{"formula": "gallium(III) nitride", "case": "Cd–Mg defect pair (Cd_Ga–Mg_Ga), charge 0, spin 1, about Cs symmetry, nucleus: Ga with 4 N at 1.92 to 1.95 Å, 3.82 Å from the atom with the most spin, mean of 2 alike", "xc": "DFT-HSE06", "remark": "the isotropic part lacks core polarization", "isotropic ⁶⁹Ga hyperfine coupling a [MHz]": -17.9, "axial ⁶⁹Ga hyperfine coupling b (A∥ = a + 2b) [MHz]": 1.19}
{"formula": "beta-Ga2O3", "sg": "C2/m", "case": "C on O's site next to S on O's site, charge +1, spin 1/2, on the O site with 3 Ga at a mean 1.91 Å and the O site with 3 Ga at a mean 1.91 Å, about C1 symmetry, nucleus: Ga with 3 O at 1.82 to 1.88 Å and 1 C at 1.94 Å, 1.94 Å from the atom with the most spin", "xc": "r2SCAN on HSE06 geometries", "remark": "this charge is never the stable one; the isotropic part lacks core polarization; in a test radical the isotropic part was over 25% off the all-electron value", "isotropic ⁶⁹Ga hyperfine coupling a [MHz]": -54.3, "axial ⁶⁹Ga hyperfine coupling b (A∥ = a + 2b) [MHz]": 6.84}